Simulation summary

Formula, Space group, System, Functional, Remark, Result
HfZrTi2Ta4Ge4, Amm2, at 4 GPa, r2SCAN, -, calculated band gap 0.0 eV
Ba2F5, Ibam, -, AM05, -, density of states within about 0.4 eV of the Fermi level 1.067 states/eV per atom
Cd3Zn3S2Te4, Cm, +0.5% biaxial strain in the (001) plane, PBEsol, without LO-TO splitting, highest zone-center phonon frequency 277 cm⁻¹
ZrPdAuSn, F-43m, -, PBEsol, -, lowest optical phonon at the zone centre (negative if imaginary) 82.67 cm⁻¹
HgB2C8N8, P-3m1, -, r²SCAN+D3(BJ), doubtful, hole mass (harmonic mean over directions) 3.553 m_e
Zr3Si3N8, R-3m, -, PET-OMat-S (machine-learned potential), -, formation energy -1.0 eV per atom
CsAgS, P63/mmc, on the lattice of RbAgS, r²SCAN0, -, calculated band gap 2.7 eV
ZrRuIrIn, I-4m2, -, TASK, -, density of states within about 0.4 eV of the Fermi level 0.189 states/eV per atom
TlAsF4, C2, -, PBEsol, doubtful, hole mass (harmonic mean over directions) 2.997 m_e
ZrAlB4, Pmmm, 1 + 1 superlattice, HISS, -, volume 9 Å³ per atom
Cd3Zn2STe4, Imm2, -, PBEsol, doubtful, mean electronic relative permittivity 8.772; mean lattice thermal conductivity at 300 K 4.512 W/(m K); mean lattice thermal conductivity at 300 K with a single isotope of each element 4.591 W/(m K); long-wavelength refractive index (mean over directions) 2.962
In2BNP2, Cm, -, HSE06, without LO-TO splitting, highest zone-center phonon frequency 943 cm⁻¹
AgAlSn, F-43m, -, PBEsol, doubtful: two programs disagree under PBEsol, resistivity at 300 K 15 μΩ cm
Ga7As4Sb3, R3m, -, PBEsol, -, shear modulus (Hill average) 34.66 GPa; Young's modulus (Hill average) 87.08 GPa; elastic constant C11 109.4 GPa; elastic constant C12 37.96 GPa; elastic constant C13 29.80 GPa; elastic constant C33 121.6 GPa
SrRhCl6, R-3m, -, AM05+SOC, -, net magnetic moment 0.1 μB per atom
V2Pd5Rh, I4/mmm, -, PBEsol, -, volume 14 Å³ per atom